Simulation summary

At the r2SCAN+U level, Na₂CoGeO₄ (Pc, monoclinic) shows a nearest neighbours (Ge–O) of 1.76 Å, a nearest neighbours (Co–O) of 1.96 Å and a nearest neighbours (Na–O) of 2.25 Å.
According to r2SCAN+U, Fe₃O₄ (Imma, orthorhombic) has a nearest neighbours (Fe–O) of 1.88 Å.
According to r2SCAN+rVV10, Sn₂P₂Se₆ (P2₁/c, monoclinic) has a nearest neighbours (P–Se) of 2.18 Å and a nearest neighbours (Sn–Se) of 2.87 Å.
At the r²SCAN level, Ca₂Nb₂O₇ (C2/m, monoclinic) shows a nearest neighbours (Nb–O) of 1.83 Å and a nearest neighbours (Ca–O) of 2.28 Å.
According to r²SCAN, YbHg (Pm-3m) has a nearest neighbours (Yb–Hg) of 3.20 Å.
At the r2SCAN+rVV10 level, Na2Te (Fm-3m) shows a nearest neighbours (Na–Te) of 3.13 Å.
At the r²SCAN level, Ag4TeO5 (C2/c) shows a nearest neighbours (Te–O) of 1.90 Å and a nearest neighbours (Ag–O) of 2.17 Å.
According to r²SCAN, Li2RhF6 (P42/mnm) has a nearest neighbours (Rh–F) of 1.90 Å and a nearest neighbours (Li–F) of 1.98 Å.
At the r²SCAN level, Mn₂VS₄ (P-1, triclinic) shows a nearest neighbours (Mn–S) of 2.34 Å and a nearest neighbours (V–S) of 2.45 Å.
According to r2SCAN+U, LiFeGe₂O₆ (C2/c, monoclinic) has a nearest neighbours (Ge–O) of 1.72 Å, a nearest neighbours (Fe–O) of 1.94 Å and a nearest neighbours (Li–O) of 2.08 Å.
At the r2SCAN+rVV10 level, Sr₄Bi₃ (I-43d, cubic) shows a nearest neighbours (Sr–Bi) of 3.39 Å.
According to r²SCAN, Zn₂SnSiN₄ (I-4, tetragonal) has a nearest neighbours (Si–N) of 1.76 Å, a nearest neighbours (Zn–N) of 2.03 Å and a nearest neighbours (Sn–N) of 2.05 Å.
According to r²SCAN, MgSnO3 (I4/mcm) has a nearest neighbours (Sn–O) of 1.95 Å and a nearest neighbours (Mg–O) of 2.32 Å.
At the r²SCAN level, Ag₃BO₃ (R32, rhombohedral) shows a nearest neighbours (B–O) of 1.37 Å and a nearest neighbours (Ag–O) of 2.18 Å.
According to r2SCAN+rVV10, BiCuP₂Se₆ (R-3, rhombohedral) has a nearest neighbours (P–Se) of 2.18 Å, a nearest neighbours (Cu–Se) of 2.35 Å and a nearest neighbours (Bi–Se) of 2.90 Å.
According to r²SCAN, ScNi4Au (F-43m) has a nearest neighbours (Ni–Ni) of 2.38 Å, a nearest neighbours (Ni–Au) of 2.80 Å and a nearest neighbours (Sc–Ni) of 2.81 Å.